Simulation summary

In experiments on unstrained Fe0.5Ni0.5 (alloy, Fm-3m), the ordered moment is 2.6 μB (for Fe, neutron diffraction and magnetometry). FeNi (R-3m) (+1.5% biaxial strain in the (0001) plane, other dimensions held) was studied in DFT-PBEsol, where its near-Fermi-level density of states (DOS, window half-width ≈ 0.2 eV) equals 0.913 states/eV per atom, its average electron speed at the Fermi level equals 3.413 10⁵ m/s, its spin polarization around the Fermi energy equals -56.48 %, its largest single-site spin moment (m_max) equals 2.479 μB and its mean in-plane stress (negative in compression) equals 6.507 GPa. Hf3VAlSi3 (Pm) was studied in DFT-PBE, where its near-Fermi-level density of states (DOS, window half-width ≈ 0.2 eV) equals 0.330 states/eV per atom. CoMn3 (P4/mmm) was studied in vdW-DF-C09 (remark: doubtful), where its near-Fermi-level density of states (DOS, window half-width ≈ 0.2 eV) equals 1.266 states/eV per atom, its average electron speed at the Fermi level equals 1.955 10⁵ m/s, its spin polarization around the Fermi energy equals 72.54 % and its largest single-site spin moment (m_max) equals 2.432 μB. CsCl-type HgLi (Pm-3m) was studied in WC, where its near-Fermi-level density of states (DOS, window half-width ≈ 0.2 eV) equals 0.313 states/eV per atom and its average electron speed at the Fermi level equals 11.63 10⁵ m/s. Within DFT-PBE, NiPtFe (P3m1) is found to have a near-Fermi-level density of states (DOS, window half-width ≈ 0.2 eV) of 0.858 states/eV per atom, an average electron speed at the Fermi level of 4.049 10⁵ m/s, a spin polarization around the Fermi energy of -57.74 % and a largest single-site spin moment (m_max) of 2.783 μB. PdPtSi (F-43m) was studied in r2SCAN+rVV10, where its near-Fermi-level density of states (DOS, window half-width ≈ 0.2 eV) equals 0.438 states/eV per atom and its average electron speed at the Fermi level equals 6.702 10⁵ m/s. CsCl-type RuTi (at 2.5 GPa) was studied in DFT (r2SCAN), where its near-Fermi-level density of states (DOS, window half-width ≈ 0.2 eV) equals 0.223 states/eV per atom and its average electron speed at the Fermi level equals 7.563 10⁵ m/s. Re2CuGa (P4/mmm) (on the lattice of Re2AgGa) was studied in DFT-PBE, where its near-Fermi-level density of states (DOS, window half-width ≈ 0.2 eV) equals 0.677 states/eV per atom and its average electron speed at the Fermi level equals 3.867 10⁵ m/s. rocksalt TiN (+1.5% shear strain between [001] and [110]) was studied in DFT-PBE, where its near-Fermi-level density of states (DOS, window half-width ≈ 0.2 eV) equals 0.426 states/eV per atom, its average electron speed at the Fermi level equals 6.967 10⁵ m/s, its elastic strain energy equals 1.099 meV atom⁻¹ and its σ_shear equals 2.461 GPa. Within DFT-PBEsol, alpha-NiS (P6_3/mmc) (+2% uniaxial strain along [1-100]) is found to have a near-Fermi-level density of states (DOS, window half-width ≈ 0.2 eV) of 0.615 states/eV per atom, an elastic strain energy of 1.125 meV atom⁻¹ and a uniaxial stress (tension positive) of 1.556 GPa. Within DFT (LDA), In2B2N3P (P3m1) is found to have a near-Fermi-level density of states (DOS, window half-width ≈ 0.2 eV) of 0.274 states/eV per atom. CuPtTi2 (P4mm) was studied in DFT-PBEsol, where its near-Fermi-level density of states (DOS, window half-width ≈ 0.2 eV) equals 0.647 states/eV per atom and its average electron speed at the Fermi level equals 3.441 10⁵ m/s.